DFT results

Crystal  System  Theory  Remark  Result
amorphous HfO2 with 6.7 OH per 100 Å² of surface  reaction O-H* + SiMe(NMe2)3 → O-SiMe(NMe2)2* + HNMe2 (SiMe(NMe2)3 = tris(dimethylamino)(methyl)silane), in-plane cell area 1.19 nm², pressure of the gas 10 Pa  transition-state theory on rev-vdW-DF2//r²SCAN+rVV10  this method missed its lab check on sticking probabilities; one patch of a glass that a learned potential made  Arrhenius E_a of the reaction from the adsorbed state at 250 °C 1.13 eV; base-10 logarithm of the unimolecular rate constant from the adsorbed state in s⁻¹ at 250 °C 0.6; lg(k_rev/s⁻¹), T = 250 °C -3.9; decadic logarithm of the reaction probability per incident molecule at 250 °C -10.2
low-density non-crystalline InGaZnO4 (mass density 5.53 g/cm³)  O vacancy (charge +1; the missing O was bonded to 2 In and 1 Ga; nearest metals In at 1.9 Å, In at 2.2 Å, Ga at 2.9 Å, Ga at 3.2 Å and Zn at 3.2 Å)  HSE06  not checked against measurements; a learned potential made the glass  relative energy referenced to the average of the two adjacent charge states (if positive, not stable at any Fermi level) 0.36 eV